r2SCAN+rVV10 predicts that ordered Mg0.25Zn0.75O in R3m has a ΔE_f of -1.97 eV atom⁻¹. DFT (r2SCAN) gives ThRu3 in Pmma a net magnetization of 0.00 μ_B/atom. r2SCAN+U gives ScV5O14 in P4/n a calculated min. direct gap of 0.75 eV. hybrid DFT (HSE06) gives AgZn6AlTe2S6 in Fmm2 a calculated band gap of 2.50 eV. DFT (r2SCAN) gives Ni6Ru2Al7Si2 in P-3m1 a mean atomic volume of 12.5 A^3/atom. r2SCAN+rVV10 gives CdAl2SiAs4 in I-4 a density of 4.42 g/cm3, an energy above the lowest-energy combination of other phases of 35 meV atom⁻¹ and a cohesive energy E_c of 3.60 eV atom⁻¹. r2SCAN+U predicts that Rb2LiFeF6 in Fm-3m has a calculated min. direct gap of 3.82 eV. r2SCAN+rVV10 predicts that ZrWMoO8 in P21 has a compression modulus of 77 GPa. DFT (r2SCAN) predicts that a rocksalt barium oxide(100) slab in Fm-3m has an E_ad (intact NH3, r2SCAN) of -0.48 eV. r2SCAN+rVV10 predicts that Ac2MgSiN4 in P21/m has a modulus of rigidity (G) of 65 GPa and a Young's modulus E of 167 GPa. r2SCAN+U gives FeSbO3 in P21/c a mean surface energy of the equilibrium morphology of 0.42 J m⁻², a fraction of the Wulff shape covered by the predominant {hkl} family of 60 %, a flatness of the Wulff construction of 1, an elongation ratio of the Wulff shape of 1.74, a Wulff shape sphericity Ψ of 0.86 and a 5 nm particle formation energy of -1.477 eV atom⁻¹. r2SCAN+rVV10 gives In3Se3S in P-3m1 a ΔE_f of -0.68 eV atom⁻¹.